r²SCAN gives the (010) facet of monoclinic ZrO2 (P2_1/c) (slab thickness = 5.2 Å) an E_surf of 2.53 J/m². In experiments on ZrO2 (monoclinic, P21/c), the mean surface energy is 2.9 J/m² (surface enthalpy, hydrated surface, averaged over facets, calorimetry on nanoparticles).
PBEsol gives the (010) facet of C49 HfGe2 (slab thickness = 22.1 Å) an E_surf of 1.40 J/m².
PBEsol predicts that the (111) facet of Al3Zn (Pm-3m) (slab thickness = 13.9 Å) (remark: doubtful: it includes the strain energy of another functional's geometry) has an E_surf of 0.92 J/m².
PET-OMat-S (machine-learned potential) gives the (11-20) facet of Li4Cl3Br (R-3m) (slab thickness = 7.4 Å) an E_surf of 0.24 J/m².
PBEsol gives the (10-10) facet of β-Sn3N4 (slab thickness = 7.6 Å) an E_surf of 1.32 J/m².
PET-OMAD-S (machine-learned potential) gives the (11-20) surface of alpha-Zr (P63/mmc) (4.8 Å film) an E_surf of 1.66 J/m². Experimentally, Zr (α (hcp), P63/mmc) has a mean surface energy of 1.9 J/m².
PET-MAD-S 1.6 (machine-learned potential) predicts that the (110) facet of zinc-blende AlN (slab thickness = 9.3 Å) has an E_surf of 2.49 J/m².
rev-vdW-DF2 gives the (110) surface of MoGeSi (I4mm) (11.5 Å film) (remark: doubtful: it includes the strain energy of another functional's geometry) an E_surf of 2.17 J/m².
PET-OMat-S (machine-learned potential) gives the (001) facet of W2Mo (I4/mmm) (slab thickness = 9.4 Å) an E_surf of 3.88 J/m².
optB88-vdW predicts that the (11-20) surface of Ge3C (P3m1) (7.3 Å film) (remark: doubtful: it includes the strain energy of another functional's geometry) has an E_surf of 0.48 J/m².
PBEsol predicts that the (100) facet of Li2PbGeS4 (I-42m) (slab thickness = 13.0 Å) has an E_surf of 0.42 J/m².
rev-vdW-DF2 predicts that the (11-20) facet of wurtzite ZnTe (slab thickness = 8.7 Å) (remark: doubtful: it includes the strain energy of another functional's geometry) has an E_surf of 0.34 J/m². Measurements on ZnTe (F-43m) find a surface energy of 0.56 J/m² ((110) face, fracture energy, fracture experiments).